Simulation summary

crystal	symmetry	case	theory	remark	result
ZrCp(NMe2)3 adsorbed on Si(111), with one CH3 on each top Si atom	-	molecular adsorbate, areal density 0.87 nm⁻²	ωB97M-V//r2SCAN+rVV10	not checked against measurements	E_slab+ads − E_slab − E_ads,free -0.68 eV
Ge	-	Sb_Ge, +1 charge state, 1 × 10²⁰ defects per cm³, at 300 K within the relaxation time approximation, excluding scattering by free carriers	r2SCAN + T-matrix and Boltzmann transport	this method missed its lab check on dopants that give free carriers	frequency at which the cumulative κL reaches 50% of its total 1.3 THz; phonon mean free path Λ corresponding to a normalized cumulative thermal conductivity of 50% 470 nm
W(NtBu)2(NMe2)2 adsorbed on bare monoclinic HfO2(-111)	-	molecular adsorbate, areal density 0.57 nm⁻²	r2SCAN+rVV10	-	shortest N-Hf bond length between adsorbate and surface 2.43 Å; shortest W-O bond length between adsorbate and surface 2.10 Å; largest Δr(W–N) upon adsorption 0.175 Å; largest Δr(C–N) upon adsorption 0.047 Å; largest Δr(C–H) upon adsorption -0.011 Å
a-Ga-Zn-O (cation ratio Ga:Zn = 1:5)	-	Ga atom (bonded to 4 O; 3.86 Å from the defect) at an O vacancy holding two H (charge +2; as one H on metal and a hydroxyl; the missing O was bonded to 4 Zn; nearest metals Zn at 2.1 Å, Zn at 2.2 Å, Zn at 2.3 Å, Zn at 2.8 Å and Zn at 3.7 Å)	r2SCAN	such values missed their lab check; a learned potential made the glass	⁷¹Ga quadrupolar coupling constant C_Q -16.5 MHz; EFG tensor asymmetry 0.86
YAG (Y₃Al₅O₁₂)	Ia3̄d	In_Al, 16a site, 6-fold coordinated by O, average neighbour distance 1.92 Å, with elemental reservoirs	rev-vdW-DF2 with HSE06 band edges	not checked against measurements	formation energy for EF in the middle of the band gap 4.53 eV; equilibrium charge state for a mid-gap Fermi level 0.00 e
Ru	P63/mmc	H-H pair (interstitial H), 96-site supercell, 2.71 Å apart, sharing 2 host neighbours, each H beside 6 Ru	RPBE on rescaled r2SCAN geometries	not checked against measurements	binding energy of the complex (positive if association is favoured) 0.000 eV
the aqueous conversion of [Hf(C2H5NO2)(OH)2(H2O)3]²⁺ (distorted pentagonal bipyramidal, singlet, ligand bound by 2 carboxyl O, protonated at amine N) to [Hf(C2H5NO2)(OH)2(H2O)5]²⁺ (dodecahedral, singlet, ligand bound by 1 carboxyl O, protonated at amine N)	-	balanced by liquid water; ligand, in any protonation state: glycinate	LC-ωPBE-D3(BJ)/SMD//B3LYP-D4 with no outer waters	not checked against measurements	standard free energy change ΔG° at 25 °C 35.8 kJ mol⁻¹
isolated neutral Co–Cs atom pair	-	lowest-energy electronic solution found, vs. two non-interacting atoms	scalar-relativistic MP2	not checked against measurements	interaction energy at a separation of 0.45 Å 3042.0 eV; interaction energy at a separation of 0.5 Å 2168.3 eV; interaction energy at a separation of 0.6 Å 1175.1 eV; interaction energy at a separation of 0.7 Å 690.1 eV; interaction energy at a separation of 0.8 Å 416.9 eV; interaction energy at a separation of 0.9 Å 249.9 eV
step in which adsorbed MoOCl₄ and adsorbed SiI₃ react to give adsorbed MoOCl₃ and adsorbed SiClI₃ on Si-terminated tetragonal MoSi₂(112)	-	-	harmonic transition-state theory on RPBE//rev-vdW-DF2	the surface itself rearranges; a much lower path may exist	log10 of the forward rate constant in s⁻¹ at 200 °C, per site at unit coverages -6.1; log10 of the forward rate constant in s⁻¹ at 300 °C, per site at unit coverages -2.9; log10 of the forward rate constant in s⁻¹ at 400 °C, per site at unit coverages -0.6
amorphous Si₃₆O₇₅H₆ cell representing SiO₂ with one OH per six silicon atoms	-	reaction Si-O + HF → Si-F + H-O of one molecule with one Si-O bond, lowest among the bonds of this kind examined	rev-vdW-DF2 on r2SCAN+rVV10 geometries	barely checked against measurements; the glass is a bond-switching model; probably about 0.2 eV too low, to judge by coupled cluster on molecules; the attacked bond doesn't fully break	saddle-point energy (isolated molecule + pristine glass taken as zero) 0.46 eV
4H-SiC	-	Mg_Si, minimum-energy configuration at every charge state	HSE06	not checked against measurements	lowest of the three principal elastic dipole components, charge -1, Fermi level pinned to the VBM (positive = lattice dilation) 6.7 eV; second-largest principal value of the elastic dipole tensor Pij at q = -1 with the Fermi level at the valence band edge (positive sign for expansion) 12.3 eV; maximum eigenvalue of the elastic dipole tensor Pij for q = -1 and EF = E_VBM (positive = expansive) 14.8 eV
aqueous-phase Al–O bond breaking by the OH⁻ anion in aluminum silicate modeled by the Al(OH)₂(H₂O)-OSi(OH)₃ cluster	-	3 further explicit waters, etchant at 1 mol/L	LC-ωPBE-D3(BJ)/SMD//B3LYP-D4	this method missed its lab check; includes the metal's uptake of water; the metal may hold too few waters; forms with a further bridge, which can be much lower, were left out	Gibbs free energy of association of the separated reactants into the reactant complex at 25 °C -67.1 kJ mol⁻¹; G(product complex) − G(separated reactants) at 25 °C -50.7 kJ mol⁻¹